According to DFT (PBEsol), a foreign Mg atom on the (111) crystal face of Cu (copper) (space group Fm-3m) (unreconstructed stepped (332) surface, 11.7 Å wide terraces, close-packed B steps with triangular microfacets, one first-layer Cu at the step bottom replaced by Mg every 7.6 Å along the step) (remark: converged only to about 0.04 eV) has a work-function shift Δφ with respect to the clean surface of 0.06 eV.